Ga2WN4 (space group #227)
functional: DFT-r2SCAN
magnetic moment per atom: 0.0 μ_B/atom

MgNi3Cu2 (space group #160)
functional: DFT-r2SCAN
remark: the magnetic order is undecided
magnetic moment per atom: 0.1 μ_B/atom

Rb32AcTi7O31F (space group P1)
functional: r²SCANh
magnetic moment per atom: 0.0 μ_B/atom

Ca2Pt (space group Fd-3m)
functional: r²SCAN+rVV10
magnetic moment per atom: 0.0 μ_B/atom

Hf12Ti35Be (space group Amm2)
functional: DFT-r2SCAN
magnetic moment per atom: 0.0 μ_B/atom

Re5RuN2 (space group #26)
functional: DFT-r2SCAN
magnetic moment per atom: 0.0 μ_B/atom

Ca5LaCu16Al7 (space group #107)
functional: DFT-r2SCAN
magnetic moment per atom: 0.0 μ_B/atom

Ti7V8SiO28 (space group #1)
functional: r²SCAN+U
remark: the magnetic order is undecided
magnetic moment per atom: 0.0 μ_B/atom

Mo5Al22 (space group Fdd2)
functional: DFT-r2SCAN
magnetic moment per atom: 0.0 μ_B/atom

SrLaPrCo2ThO8 (space group #99)
functional: r²SCAN+U
remark: 4f moments left out
magnetic moment per atom: 0.0 μ_B/atom

LaCdAsSe (space group #59)
functional: r²SCAN+rVV10
magnetic moment per atom: 0.0 μ_B/atom

W2TeSe3 (space group P63/mmc)
functional: DFT-r2SCAN
magnetic moment per atom: 0.0 μ_B/atom

In2N2HCl (space group P-3m1)
functional: HSE06+D3
magnetic moment per atom: 0.0 μ_B/atom

dicalcium germanide (space group #225)
functional: DFT-r2SCAN
magnetic moment per atom: 0.0 μ_B/atom

lead metavanadate (space group #15)
functional: DFT-r2SCAN
magnetic moment per atom: 0.0 μ_B/atom

CuMg12Zn2MoTe16 (space group #121)
functional: r²SCAN+rVV10
remark: the magnetic order is undecided
magnetic moment per atom: 0.1 μ_B/atom

ZnBeSi2N4 (space group Pmn21)
functional: DFT-HSE06
magnetic moment per atom: 0.0 μ_B/atom

Sn2Ta2O7 (space group C2/c)
functional: DFT-r2SCAN
magnetic moment per atom: 0.0 μ_B/atom

CdGa35N36 (space group #156)
functional: DFT-r2SCAN
remark: the magnetic order is undecided
magnetic moment per atom: 0.0 μ_B/atom

Na14Tl (space group #136)
functional: DFT-r2SCAN
magnetic moment per atom: 0.0 μ_B/atom

W2NiRu (space group #123)
functional: DFT-r2SCAN
magnetic moment per atom: 0.0 μ_B/atom

LiLa3SnTe3 (space group Pm-3m)
functional: r²SCAN+rVV10
magnetic moment per atom: 0.0 μ_B/atom

Zr3Pb2N2 (space group #164)
functional: DFT-r2SCAN
magnetic moment per atom: 0.0 μ_B/atom

ScHf6TaGe16 (space group Cmm2)
functional: DFT-r2SCAN
magnetic moment per atom: 0.0 μ_B/atom